formula; space group; theory; average volume per atom [Å³/atom]
MnCo6Pt; P4/mmm; DFT-PBEsol; 11.0